DFT results

Li2MnSiS4 [I-4] by r2SCAN shifted to the HSE06 gap -> static refractive index n(0) 2.07, high-frequency dielectric constant 4.27, refractive index at a wavelength of 589 nm 2.13, optical birefringence (λ → ∞) 0.027, birefringence value (Δn) at λ = 589 nm 0.035, Abbe number 24
Y2AuAl [P4/mmm] by r²SCAN -> formation enthalpy -0.67 eV/atom
CsRb2AlS3 [C2/m] by r2SCAN+rVV10 -> electron DOS effective mass 0.35 m_0, conduction band effective density of states Nc at room temperature 5.3e+18 per cm³, splitting between the lowest and second-lowest conduction bands 1.11 eV, effective hole mass 6.3 m_0, valence-band density-of-states effective mass 5.4 m_0, NV (300 K) 3.2e+20 per cm³
BaEu2F8 [C2/m] by r²SCAN -> electric field gradient Vzz at Ba 4.63 ×10²¹ V/m², quadrupole asymmetry parameter for barium 0.05, modulus of the barium nuclear quadrupole coupling e²Qq/h 26.4 MHz, max. NQR freq. (Ba) 13.2 MHz